Computed values

## Ca3Mn2O6 (I4/mmm)
r2SCAN+U results
electron density of states mass: 2.5 m_e
effective density of conduction states at 300 K: 1e+20 per cm³
distance to the next conduction band of its spin: 0.02 eV
hole mass: 2.6 m_e
hole density of states mass: 4.7 m_e
effective density of valence states at 300 K: 2.5e+20 per cm³

## BaTa2O6 (P4/mmm)
DFT (r2SCAN) results
electron density of states mass: 0.98 m_e
effective density of conduction states at 300 K: 2.4e+19 per cm³
distance to the next conduction band: 0.05 eV
hole mass: 2.2 m_e
hole density of states mass: 4.8 m_e
effective density of valence states at 300 K: 2.7e+20 per cm³

## HfTiSnO6 (P42nm)
DFT (r2SCAN) results
electron density of states mass: 1.5 m_e
effective density of conduction states at 300 K: 4.7e+19 per cm³
distance to the next conduction band: 0.59 eV
hole mass: 1.9 m_e
hole density of states mass: 1.8 m_e
effective density of valence states at 300 K: 6.2e+19 per cm³

## CaTe2O5 (P21/c)
DFT (r2SCAN) results
electron density of states mass: 1.1 m_e
effective density of conduction states at 300 K: 2.7e+19 per cm³
distance to the next conduction band: 0.10 eV
hole mass: 5.0 m_e
hole density of states mass: 6.0 m_e
effective density of valence states at 300 K: 3.7e+20 per cm³